Calculated properties

Ge₂NiRu [P2₁/m, no. 11], (001) plane strained biaxially by +2.4%, remaining dimensions unchanged / DFT-PBEsol / mean distance to the nearest neighbour 2.426 Å / shortest distance from Ni to its first shell of neighbours 2.404 Å / longest distance from Ni to its first shell of neighbours 2.603 Å